Computed values

Task: estimate the r2SCAN meta-GGA result for AlB2-type VB2 in P6/mmm.
Answer: DOS within ~0.4 eV of E_F 0.362 states/eV per atom

Task: estimate the DFT (PBEsol) result for Ta3TiC4 in #221.
Answer: DOS within ~0.4 eV of E_F 0.301 states/eV per atom and highest Γ-point phonon frequency of the simulation cell 650.8 cm⁻¹

Task: estimate the revTPSS result for L12 AgPt3.
Answer: DOS within ~0.4 eV of E_F 0.842 states/eV per atom

Q: What does DFT-LDA give for In4SbN3 in #215 (remark: doubtful)?
A: The DOS within ~0.4 eV of E_F is 0.255 states/eV per atom.

In the lab, MoB2 (phase not stated) shows a Young's modulus of 569 GPa.
Task: estimate the DFT (PBEsol) result for alpha-MoB2 in P6/mmm.
Answer: DOS within ~0.4 eV of E_F 0.466 states/eV per atom, Hill-averaged shear modulus G_H 173.4 GPa, Young's modulus (Voigt–Reuss–Hill average) 440.9 GPa, single-crystal elastic constant C11 624.9 GPa, single-crystal elastic constant C12 141.5 GPa and single-crystal elastic constant C13 235.4 GPa

Q: What does SCAN give for rock-salt YS in #225?
A: The DOS within ~0.4 eV of E_F is 0.400 states/eV per atom.

Q: What does vdW-DF-C09 give for B1 NbC?
A: The DOS within ~0.4 eV of E_F is 0.362 states/eV per atom.

Task: estimate the r2SCAN meta-GGA result for AlB2-type NbB2 in #191.
Answer: DOS within ~0.4 eV of E_F 0.316 states/eV per atom